{"compound": "IrRhAl", "space_group": "P3m1", "method": "PW91", "density of states N(E) averaged over approximately E_F ± 0.2 eV [states/eV per atom]": 0.850, "average electron speed at the Fermi level [10⁵ m/s]": 3.449}
{"compound": "CaPbTi2O6", "space_group": "P4/mmm", "method": "PBE", "remark": "doubtful", "hole effective mass (harmonic mean over directions) [mₑ]": 1.436}
{"compound": "Y2In3AlN6", "space_group": "Cm", "method": "PET-MAD-S 1.6 (machine-learned potential)", "atomic volume [Å³ per atom]": 12.8}
{"compound": "cubic Nb3Sn", "system": "at 9 GPa", "method": "WC", "density of states N(E) averaged over approximately E_F ± 0.2 eV [states/eV per atom]": 1.387}